Q: What does DFT-PBE give for Al3PAs2(11-20) (P3m1) (6.0 Å thick film)?
A: The calculated smallest direct gap is 0.453 eV.

Task: estimate the HSE06@PBE result for zinc-blende Si0.5Ge0.5(110) (H-capped slab of thickness 4.0 Å).
Answer: calculated smallest direct gap 2.845 eV

Task: estimate the DFT (LDA) result for In2Ga2P3Bi(010) (Cm) (10.2 Å thick film).
Answer: calculated smallest direct gap 0.715 eV

Q: What does HSE06@PBE give for Cd3SSeTe(100) (Imm2) (8.9 Å thick film)?
A: The calculated smallest direct gap is 1.822 eV.

Q: What does DFT-HSE06 give for the (100) surface of Al2O3 (Pbcn) (10.6 Å film)?
A: The calculated smallest direct gap is 5.601 eV.
Experiment gives bulk Al2O3 (α, R-3c) a band gap of 8.8 eV (direct).

Q: What does HSE03 give for a sheet of SnPb3O4 (I4mm) (2 layers)?
A: The calculated smallest direct gap is 2.064 eV.

Task: estimate the HSEsol result for Mg3O2Se(11-20) (P-3m1) (9.9 Å thick film).
Answer: calculated smallest direct gap 0.618 eV

Task: estimate the HSE06@PBE result for ordered Sn0.5Si0.5O2 (P-421m).
Answer: calculated smallest direct gap 3.926 eV

Task: estimate the DFT (LDA) result for B2NP(11-20) (R3m) (5.8 Å thick film).
Answer: calculated smallest direct gap 1.103 eV

Task: estimate the DFT-HSE06 result for a sheet of Bi2PCl2I (Pmn21) (2 ML).
Answer: calculated smallest direct gap 1.679 eV

Q: What does HSE06@PBE give for ordered In0.4Ga0.4Al0.2As(010) (Cm) (4.1 Å thick film)?
A: The calculated smallest direct gap is 2.422 eV.

Task: estimate the DFT-PBE result for ordered Hf0.5Ti0.5O2(110) (I41/amd) (4.8 Å thick film).
Answer: calculated smallest direct gap 3.086 eV